First-principles data

| compound | symmetry | case | method | remark | result |
|---|---|---|---|---|---|
| VCr2Mn | #139 | Co dopant on a Mn site (Co_{Mn}), 1/8 substitution | r²SCAN | doubtful: the cells may be in different spin or electronic states, so their differences needn't come from the stated change | cell parameter a 4.209 Å; lattice constant c 11.81 Å; mean dopant–neighbour distance over the 8 closest atoms 2.554 Å; volume change per atom 13.94 % |
| Ti2Ir2Co2ZnGa | #115 | Mo dopant on a Ti site (MoTi) (site 2 of 2), 1/8 substitution | r²SCAN | - | cell parameter a 4.241 Å; lattice constant c 5.990 Å; mean dopant–neighbour distance over the 8 closest atoms 2.582 Å; volume change per atom 0.607 % |
| Cu2ZnSnSe4 | I-42m | In substituting for Cu, 1 in 10 | r²SCAN | - | cell parameter a 5.770 Å; lattice constant c 11.46 Å; mean dopant–neighbour distance over the 4 closest atoms 2.614 Å; volume change per atom 3.131 % |
| Fe2Hf3Si4 | #12 | - | PBEsol | - | cell parameter a 9.691 Å; cell parameter along the b axis 3.892 Å; lattice constant c 7.424 Å |
| Sr2AsI | R-3m | - | r²SCAN | - | cell parameter a 4.614 Å; lattice constant c 23.54 Å |
| Cu2CdSnS3Se | Cm | - | r²SCAN | - | cell parameter a 7.983 Å; cell parameter along the b axis 7.987 Å; lattice constant c 6.790 Å |
| Ni2Cu7 | P-62m | Pd substituting for Cu (13-fold site), 7.14% Pd | r²SCAN | - | cell parameter a 6.940 Å; lattice constant c 2.478 Å; mean dopant–neighbour distance over the 13 closest atoms 2.593 Å; volume change per atom 1.875 % |
| MgBi2O4 | C2/m | Se substituting for O (next to 1 Bi and 2 Mg), 1 in 16 | HSE06 | - | cell parameter a 11.06 Å; cell parameter along the b axis 3.661 Å; lattice constant c 6.772 Å; mean dopant–neighbour distance over the 3 closest atoms 2.820 Å; volume change per atom 11.78 % |
| CoPd | #187 | - | PBEsol | - | cell parameter a 2.646 Å; lattice constant c 16.81 Å |
| Chevrel-phase SrMo6Se8 | - | Cl dopant on a Se site (ClSe) (3-fold site), 1/16 substitution | r²SCAN | - | cell parameter a 9.658 Å; lattice constant c 12.07 Å; mean dopant–neighbour distance over the 3 closest atoms 2.494 Å; volume change per atom -0.491 % |
| beta-MoB | - | Au dopant on a Mo site (AuMo), 25% Au substitution | r²SCAN | - | cell parameter a 3.424 Å; cell parameter along the b axis 8.274 Å; lattice constant c 3.047 Å; mean dopant–neighbour distance over the 7 closest atoms 2.484 Å; volume change per atom 4.672 % |
| MgIr2Sn2 | #13 | - | r²SCAN | - | cell parameter a 4.319 Å; cell parameter along the b axis 9.795 Å; lattice constant c 6.197 Å |
| SrCaAg2 | #123 | Y dopant on a Sr site (YSr), 1/8 substitution | r²SCAN | - | cell parameter a 3.780 Å; lattice constant c 7.514 Å; mean dopant–neighbour distance over the 14 closest atoms 3.437 Å; volume change per atom -1.772 % |
| VMoO5 | #85 | Fe dopant on a vanadium site (Fe_{V}), 1/4 substitution | r²SCAN+rVV10 | - | cell parameter a 6.567 Å; average distance from the dopant site to its nearest neighbor 1.759 Å |
| Sc4Ru2NiGa | #166 | - | r²SCAN | - | cell parameter a 4.545 Å; lattice constant c 22.34 Å |
| ScCuSnSe2Te | Cmcm | - | r²SCAN | - | cell parameter a 3.975 Å; cell parameter along the b axis 13.57 Å; lattice constant c 10.70 Å |